compound, functional, remark, free energy of adsorption with harmonic vibrational contributions at 200 °C and 10 Pa [eV], free energy of adsorption with harmonic vibrational contributions at 300 °C and 10 Pa [eV], free energy of adsorption with harmonic vibrational contributions at 400 °C and 10 Pa [eV]
AlHCl2 on Mo(110), optB88-vdW//rev-vdW-DF2, "the same calculation in rev-vdW-DF2 missed its lab check on binding energies; some starts fell apart, so it may be short-lived", -1.28, -1.02, -0.78
SiCl2 adsorbed on the Si-terminated (112) surface of tetragonal MoSi2, r²SCAN+rVV10//rev-vdW-DF2, the same calculation in rev-vdW-DF2 missed its lab check on binding energies, -1.18, -0.92, -0.66
CH3Cl on Rh(111), r²SCAN+rVV10//rev-vdW-DF2, the same calculation in rev-vdW-DF2 missed its lab check on binding energies; the slab's lower magnetic state isn't used, 0.33, 0.55, 0.76
cyclo[C(CH2CH3)CH2CH2CHCHCH] surface species on ruthenium (10-11), optB88-vdW//rev-vdW-DF2, the same calculation in rev-vdW-DF2 missed its lab check on binding energies, -1.33, -1.03, -0.73